According to r2SCAN+rVV10, a free-standing (100) slab of polar orthorhombic (Pca21) ZrO<sub>2</sub> with 6 cation layers (polar axis c, 1×2 cell, bare, 2 Dy for Zr and 1 O vacancy per 51 Å² cell, dopants in the middle layers) (remark: not checked against measurements; the doped film is only metastable; includes a rearrangement of a face) has a solution energy (taking up bixbyite Dy2O3 and giving off monoclinic ZrO2) of 0.628 eV per Dy and a magnitude of the change on doping in the vacuum-level step of 0.32 eV.